Computed values

orthorhombic Ag2HgGeS2Se2 [Fmm2, no. 42], chlorine atom occupying a selenium lattice site, 1 in 8
functional: r2SCAN
remark: doubtful
substitution energy: 0.0 eV

hexagonal intermetallic PdCu2Sn2 [P-6m2, no. 187]
functional: PBEsol
elastic stiffness c33: 227.8 GPa
elastic stiffness c44: 25.27 GPa
ν_VRH: 0.371
polycrystalline longitudinal elastic wave velocity vl: 4.164 km/s
transverse sound velocity vt of the polycrystalline aggregate: 1.886 km/s
Debye temperature ΘD from the average sound velocity: 243.0 K

tetragonal CaMnAsH [P4/nmm, no. 129]
functional: PBEsol
volume: 15 Å^3/atom

MgZnGe4O10 [C2]
functional: r2SCAN
electron effective mass m*: 0.30 mₑ

VWCr2 [Fm-3m]
functional: LDA
electronic DOS in a window of about ±0.4 eV centered on the Fermi energy: 0.615 states/eV per atom

rhombohedral KIrF6 (potassium iridium fluoride) [R-3m, no. 166], (11-20) surface plane, 3.8 Å film
functional: HSE06
surface energy: 0.1 J m-2

Ta2PdSe6 [C2/m], neutral Pd vacancy, 45-atom cell, from the pure elements
functional: rVV10
energy of formation: 1.9 eV

orthorhombic Cu2SiSe3 (100) [Cmc21, no. 36], 17.2 Å film
functional: HSE06
calculated bandgap: 2.0 eV